Simulation summary

According to r2SCAN+rVV10, a neutral Sb atom on As's site in clean InAs(110) (1.57 nm² cell) has a mean Sb–host bond length with Sb in the top atomic layer of 2.80 angstrom, an average bond distance ⟨r⟩ to the surrounding host atoms for Sb in the second atomic plane of 2.78 angstrom, a ⟨d(Sb–host)⟩ for Sb in atomic layer 3 of 2.79 angstrom, a mean Sb–host nearest-neighbor distance in the fourth atomic layer of 2.77 angstrom and a d_avg of the Sb–host bonds with Sb in atomic layer 6 of 2.77 angstrom.